First-principles data

With PBEsol, we obtain for PuGa (space group I4/mmm) a lattice constant a of 6.186 Å, a lattice constant c of 8.464 Å, a density of 12.87 g/cm³, a mean distance to the nearest neighbour of 2.844 Å, a shortest distance from Ga to its first shell of neighbours of 2.635 Å and a longest distance from Ga to its first shell of neighbours of 2.635 Å.

Calculations on Ni7Cu2 (space group P-31m) (P = 4 GPa) with HSE06 (remark: doubtful: the cells may be in different spin or electronic states, so their differences needn't come from the stated change) yield a density of states within about 0.2 eV of the Fermi level of 0.379 states/eV per atom, a spin polarisation near the Fermi level of -38.55 % and a largest spin moment on one atom of 0.889 μB.

Calculations on Li2O (space group Pnma) (-3% biaxial strain in the (100) plane) with PBEsol yield a mean electron mass of 0.85 m_e.

Calculations on Ge6SSe4Te (space group Cm) (at 4.5 GPa) with vdW-DF-cx (remark: doubtful: the gap is so narrow that the bands may be crossed or inverted) yield a computed smallest direct gap of 0.199 eV.

Calculations on Ti3NbSi2 (space group Cmme) with r2SCAN yield a density of states within about 0.4 eV of the Fermi level of 0.573 states/eV per atom and an energy relative to the Fmm2 order of 8.155 meV/atom.

With r2SCAN, we obtain for CrCo2PtN (space group P4/mmm) (remark: doubtful) a volume of 11.4 Å³/atom.

Calculations on Ir3Se2Te4 (space group C2/m) with PBEsol yield an energy of formation of -0.32 eV/atom.

Calculations on Au4MnGa (space group Cmmm) with r2SCAN yield an energy of formation of -0.20 eV/atom.

Calculations on Sr4BaS5 (space group I4/mmm) with WC yield an elastic constant C13 of 18.08 GPa, an elastic constant C33 of 125.5 GPa, an elastic constant C44 of 23.75 GPa, a Poisson's ratio (Hill average) of 0.246, a longitudinal speed of sound in a polycrystal of 5.034 km/s and a transverse speed of sound in a polycrystal of 2.922 km/s.

Calculations on YIn5AlN7 (space group R3m) (biaxially strained by +2% in the (0001) plane) with r2SCAN yield an energy relative to the unstrained cell of 12.09 meV/atom and a mean in-plane stress, positive in tension of 7.859 GPa.

With HLE16, we obtain for Ag3NbSeTe3 (space group Ima2) (Cm order with 42% unlike pairs) a computed band gap of 1.20 eV.

Calculations on litharge (lead(II) oxide) ([100]–[001] shear strain: +6.75%) with HSE06 yield a computed band gap of 1.89 eV. As measured, unstrained PbO (tetragonal, P4/nmm) has a band gap of 1.9 eV (indirect).

With BEEF-vdW, we obtain for CaInF6 (space group Fm-3m) (biaxially strained by +3% in the (001) plane) (remark: doubtful: the average over energy may be far from the value at the Fermi level itself, and can even change the other way) a density of states within about 0.2 eV of the Fermi level of 1.812 states/eV per atom.

With r2SCAN, we obtain for Ga4Al4N5As3 (space group P3m1) an energy of formation of -0.54 eV/atom.

Calculations on Ta2Co3Al (space group P4/mmm) with LDA (remark: doubtful: it includes the strain energy of another functional's geometry) yield an energy of formation of -0.35 eV/atom.

With r2SCAN, we obtain for Pt4Ag3 (space group R3) a density of 16.32 g/cm³, a mean distance to the nearest neighbour of 2.743 Å, a lattice constant a of 7.484 Å, a lattice constant c of 6.946 Å and a mean distance from the Ag site to its 12 nearest neighbours of 2.842 Å.